Simulation summary

| crystal | case | theory | remark | result |
|---|---|---|---|---|
| Ge | Cr_{i} defect, at the measured lattice, charge +1, spin 5/2, about Td symmetry, nucleus: Cr with 10 Ge at 2.57 to 2.86 Å, part of the defect and with the most spin | DD-PBE0 on HSE06 geometries | transition-metal guests' couplings missed their lab check; the orbital term is left out, and may be large | isotropic ⁵³Cr hyperfine coupling constant 15.9 MHz; ⁵³Cr dipolar hyperfine coupling A_dip (A∥ = A_iso + 2A_dip) 0.00 MHz |
| Pt(111)-(2×2)-O (θ = 1/4, fcc sites) | C atom (in C9H9O3Ru; bonded to 2 H and C, and to Pt of the surface) of the adsorbed product of the step Ru(dmbd)(CO)3 → C9H9O3Ru* + H* (Ru(dmbd)(CO)3 dissociates at a C-H bond of one of the diene's methyls; dmbd = 2,3-dimethylbutadiene), coverage = 0.94/nm2 | RPBE ΔSCF on r²SCAN+rVV10 geometries | not checked against measurements; the program warned about the relaxation's electronic state; the product may have lower forms | core-level C 1s binding-energy shift (relative to C bonded to 2 H, C and Ru in gaseous Ru(dmbd)(CO)3, after adding the adsorbate-free surface's work function) -0.91 eV |
| reaction Ni(CH2CHCH2)(Cp)* → Ni(CH2CHCH)(Cp)* + H* on Al-terminated NiAl(100) | - | r²SCAN+rVV10//rev-vdW-DF2 | this method puts whole depositions too far uphill | surface reaction energy ΔE, each adsorbate in its own cell -0.42 eV |
| atomic Cl adsorbed on Si-terminated MnP-type RhSi(011) (axes b < a < c) precovered with 4.4 CH2CHCH2 per nm² | 1.58 nm² cell | RPBE//rev-vdW-DF2 | the same calculation in rev-vdW-DF2 missed its lab check on clean surfaces; the layer rearranges into a higher form than its reference, and a lower one may exist | ΔE_ads (negative for stable adsorption) -2.00 eV; change in adsorption energy relative to the clean surface (positive = weaker binding) 1.30 eV |